First-principles data

monoclinic Rb2Zn3(P2O7)2 (P21, #4) by r2SCAN -> energy of formation -2.30 eV per atom
cubic LuIrZn4 (F-43m, #216) by r2SCAN -> mean Bader charge (Lu) 1.63 e, mean Bader charge (Ir) -1.35 e, mean Bader charge (Zn) -0.07 e
tetragonal LaIn2Ge (P4/mmm, #123) by r2SCAN -> states at the Fermi level per eV per atom of its element (La 5d) 0.44, states at the Fermi level per eV per atom of its element (La 4f) 0.13, states at the Fermi level per eV per atom of its element (In 5s) 0.066, states at the Fermi level per eV per atom of its element (In 5p) 0.30, states at the Fermi level per eV per atom of its element (Ge 4s) 0.051, states at the Fermi level per eV per atom of its element (Ge 4p) 0.30
tetragonal Y2Sc2CBi2 (I4/mmm, #139) by r2SCAN -> field gradient Vzz (Y) -8.64 ×10²¹ V/m², field gradient's asymmetry (Y) 0.00, field gradient Vzz (Sc) -11.4 ×10²¹ V/m², field gradient's asymmetry (Sc) 0.15, quadrupole coupling size (Sc) 60.8 MHz, highest NQR line (Sc) 13.0 MHz